First-principles data

With r²SCAN+rVV10, we obtain for Sc2In3UTe6 (C2/m) a states at Fermi level with spin-orbit coupling of 0.05 per eV per atom. With r²SCAN, we obtain for Ni3Pt (Pmmn, orthorhombic) a states at Fermi level with spin-orbit coupling of 1.21 per eV per atom and a cohesive energy with spin-orbit coupling of 4.76 eV/atom.